First-principles data

Ti3NbMo (C2/m) by DFT-r2SCAN → maximum sphere-projected spin moment 0.43 μB
BaCoWO6 (C2) by r2SCAN+U → maximum sphere-projected spin moment 1.00 μB
CuNi2Se4 (Cmmm) by DFT-r2SCAN → maximum sphere-projected spin moment 0.35 μB, energy by which the best altermagnetic configuration is favored over the best non-altermagnetic one -8.5 meV per magnetic atom
AgCu2F4 (C2/c) by r2SCAN+U → maximum sphere-projected spin moment 0.75 μB, energy by which the best altermagnetic configuration is favored over the best non-altermagnetic one -24 meV per magnetic atom
ScCoGa (C2/m) by DFT-r2SCAN → maximum sphere-projected spin moment 1.29 μB
U2Co3Al9 (Cmcm) by DFT-r2SCAN → maximum sphere-projected spin moment 2.16 μB, energy by which the best altermagnetic configuration is favored over the best non-altermagnetic one -20 meV per magnetic atom
V3Ni4Pt (I4/mmm) by DFT-r2SCAN → maximum sphere-projected spin moment 0.92 μB
Co2GaGe2 (C2/c) by DFT-r2SCAN → maximum sphere-projected spin moment 0.93 μB
Ca3CoRhO6 (C2/c) by r2SCAN+U → maximum sphere-projected spin moment 2.66 μB, energy by which the best altermagnetic configuration is favored over the best non-altermagnetic one -43 meV per magnetic atom [experiment: Ca3CoRhO6 (R-3c): ordered moment = 3.7 μB (for Co, along c, ordered trigonal prismatic Co site, neutron diffraction)]
K4TcO4 (C2/m) by DFT-r2SCAN → maximum sphere-projected spin moment 0.48 μB
CaY5Al3 (P63/mcm) by DFT-r2SCAN → maximum sphere-projected spin moment 0.25 μB
Zn4MnSe5 (Cm) by DFT-r2SCAN → maximum sphere-projected spin moment 4.26 μB